Computed values

compound  symmetry  method  result
Si16O31  P312  a learned potential, on slabs that it relaxed and DFT didn't  area-weighted surface energy of the Wulff shape (MLIP-relaxed slabs, no DFT relaxation) 0.81 J/m2; area fraction of the dominant facet family in the Wulff shape (MLIP-relaxed slabs, no DFT relaxation) 66 %; flatness of the Wulff polyhedron based on surface slabs relaxed only with a machine-learned force field 4.75; elongation of the equilibrium crystal shape from slabs relaxed with a machine-learned potential rather than DFT 1; Wulff particle sphericity Ψ (surface slabs relaxed by a machine-learning force field, not DFT) 0.64
C₃Re₄V  P-6m2, No. 187  r2SCAN meta-GGA  bulk elastic modulus 390 GPa